{"compound": "B on N's site beside a vacancy of N in free-standing monolayer h-BN", "method": "HSE06", "most stable charge state for EF at midgap [e]": 0.00, "largest stable q (signed) [e]": 1, "lower end of the range of stable charges [e]": -1}
{"compound": "an adatom of Pd on free-standing monolayer 2H-MoS2", "method": "r2SCAN+rVV10", "most stable charge state for EF at midgap [e]": 0.00}
{"compound": "free-standing monolayer 2H-WS₂ with C replacing S next to a vacancy of S in the opposite S plane", "method": "HSE06", "most stable charge state for EF at midgap [e]": 0.00, "largest stable q (signed) [e]": 0.00, "lower end of the range of stable charges [e]": -1}
{"compound": "W on Se's site beside a vacancy of Se across the layer in free-standing monolayer 2H-WSe2", "method": "rev-vdW-DF2", "most stable charge state for EF at midgap [e]": 0.00}